Simulation summary

Zr2N2Te (No. 164), neutral tellurium-on-zirconium antisite, 30-atom cell, chemical potentials of the pure elements; PET-MAD-S 1.6 (machine-learned potential); formation energy: 6.97 eV
PtSn4 (No. 125), (100)-oriented surface, 9.7 Å thin film; BEEF-vdW (remark: doubtful: it includes the strain energy of another functional's geometry); surface energy: 0.58 J/m²
TaPtSe5 (No. 63), two-dimensional structure, number of layers: 1; MS-B86bl; calculated band gap: 0.00 eV
Sr2P (No. 227), (110)-oriented surface, 11.0 Å thin film; r²SCAN; mean distance to the nearest neighbour: 2.904 Å; distance between the film's outermost nuclei: 8.406 Å; shortest distance between two atoms: 2.827 Å